interstitial O at the Σ27 35.4° asymmetric GB (1 4̄ 1)/(1̄1 4̄ 5) in fcc Ir, site ranked 3 of 123 by stability with a machine-learned interatomic potential (1 = most stable), 1.06 solute atoms/nm² by RPBE (remark: not checked against measurements; the solute changed the boundary's structure) → ΔE_seg (reference: solute at its most stable site in bulk Ir, negative = favourable) -2.11 eV